Computed values

Calculations on a neutral Si vacancy (VSi) in α-zirconium monosilicide in Pnma (Si-rich limit, 32-atom supercell) with MACE-MPA-0 (machine-learned potential) yield an energy of formation of 2.45 eV.

Calculations on a neutral Zr vacancy (VZr) in SnZrBa₂O₆ in P4/mmm (40-atom simulation cell, with respect to the elemental phases) with PBE yield an energy of formation of 15.65 eV.

With PBEsol, we obtain for a neutral S vacancy (VS) (next to 1 As, 2 Cu and 1 Pt) in CuPtAsS₂ in Cmc2₁ (30-atom simulation cell, with respect to the elemental phases) an energy of formation of 2.14 eV.

Calculations on a neutral H interstitial in HfZr7N8 in C2/m (32-atom cell, from the pure elements) with MACE-MPA-0 (machine-learned potential) yield an energy of formation of 0.85 eV.

Calculations on neutral Si on the Ge site (SiGe) in Sn₂GeSi₅ in R3m (32-atom simulation cell, with respect to the elemental phases) with PBEsol yield an energy of formation of 0.05 eV.

With SevenNet-l3i5 (machine-learned potential), we obtain for neutral N on the C site (NC) in HfTi₃CN₃ in R3m (32-atom simulation cell, with respect to the elemental phases) an energy of formation of -1.68 eV.

With PBE, we obtain for neutral Cu on the Ca site (CuCa) in Cu₅Ca in P6/mmm (Cu-rich limit, 36-atom supercell) (remark: doubtful: it includes the strain energy of another functional's geometry) an energy of formation of 0.73 eV.

Calculations on a neutral N vacancy (VN) (site 4 of 4) in AlIn₅N₆ in R3 (24-atom simulation cell, with respect to the elemental phases) with PBE (remark: doubtful: it includes the strain energy of another functional's geometry) yield an energy of formation of 1.01 eV.